Computed values

crystal; space group; system; theory; ionization potential [eV]
tetragonal beryllium oxide (100) surface; P4_2/mnm, tetragonal; BeO-terminated, with BeO beneath, from the bulk band edges; HSE06; 8.3